DFT results

V2O3F (Amm2) by r²SCAN+U => VBM offset between the two spin channels 1.78 eV, energy of the other spin channel's band edge above the conduction band minimum 1.34 eV
trigonal Na2RaCoV2O8 (#147) by r²SCAN+U => VBM offset between the two spin channels 0.53 eV, energy of the other spin channel's band edge above the conduction band minimum 0.43 eV
NaBa3Eu3Si6O20 (Ama2) by r2SCAN => VBM offset between the two spin channels 0.66 eV, energy of the other spin channel's band edge above the conduction band minimum 3.87 eV
rhombohedral TlNiP3O9 (#146) by r²SCAN+U => VBM offset between the two spin channels 0.00 eV, energy of the other spin channel's band edge above the conduction band minimum 0.75 eV
triclinic CaY3Ti4O12 (#1) by r²SCAN+U => VBM offset between the two spin channels 0.11 eV, energy of the other spin channel's band edge above the conduction band minimum 0.01 eV
triclinic Rb2Fe2Br7 (#1) by r²SCAN+U+rVV10 => VBM offset between the two spin channels 0.52 eV, energy of the other spin channel's band edge above the conduction band minimum 1.88 eV
orthorhombic europium(III) fluoride by r2SCAN => VBM offset between the two spin channels 1.13 eV, energy of the other spin channel's band edge above the conduction band minimum 3.74 eV
monoclinic K2LaUS4 (#10) by r²SCAN+rVV10 => VBM offset between the two spin channels 2.76 eV, energy of the other spin channel's band edge above the conduction band minimum 0.26 eV
α-Sr2Cu(BO3)2 by r2SCAN => VBM offset between the two spin channels 0.74 eV, energy of the other spin channel's band edge above the conduction band minimum 2.50 eV
orthorhombic CsLiPu2S4 (#63) by r²SCAN+rVV10 => VBM offset between the two spin channels 1.76 eV, energy of the other spin channel's band edge above the conduction band minimum 0.91 eV
Fr2LiPuBr6 (Fm-3m) by r²SCAN+U => VBM offset between the two spin channels 0.89 eV, energy of the other spin channel's band edge above the conduction band minimum 1.72 eV
C16H32CoN2O16P4 (P-1) by r²SCAN+rVV10 => VBM offset between the two spin channels 0.99 eV, energy of the other spin channel's band edge above the conduction band minimum 1.32 eV